Simulation summary

MnNiB₂P₂ [Pm] | DFT (LDA) | DOS within ~0.2 eV of EF 0.520 states/eV per atom | spin polarization near EF -3.61 % | maximum spin magnetic moment on a single atom 1.404 μB
Zr₃C₂ [P6₃/mmc] | DFT-r2SCAN | DOS within ~0.2 eV of EF 0.239 states/eV per atom
FePtPd₆ [P4/mmm] | DFT-PBE | DOS within ~0.2 eV of EF 1.115 states/eV per atom | spin polarization near EF -23.39 % | maximum spin magnetic moment on a single atom 3.320 μB
Sr₂HfNbO₆ [P4/mmm], uniaxially strained by +2.25% along [001] | WC | DOS within ~0.2 eV of EF 0.273 states/eV per atom
Nb2CN [P4/mmm], +0.5% biaxial strain in the (001) plane | DFT (LDA) | DOS within ~0.2 eV of EF 0.447 states/eV per atom | average Fermi velocity 7.809 10⁵ m/s
CrSSe [P2/m] | DFT (LDA) (remark: doubtful) | DOS within ~0.2 eV of EF 0.586 states/eV per atom
Sb₂MnFeO₆ [R3] | DFT-r2SCAN | DOS within ~0.2 eV of EF 0.296 states/eV per atom | spin polarization near EF -100 % | maximum spin magnetic moment on a single atom 3.890 μB
CdSnSbBi [R3m] | DFT-PBEsol | DOS within ~0.2 eV of EF 0.182 states/eV per atom